Formula	System	Functional	Remark	O contribution to the valence band maximum	Relative contribution of Ti orbitals to the CB edge
Sr/Zr co-doped CaTiO3 perovskite (1 Sr replacing Ca and 1 Zr replacing Ti per 8 f.u.)	one quasi-random cell, stress-free, space group P1	r2SCAN+rVV10	not checked against measurements	0.95	0.94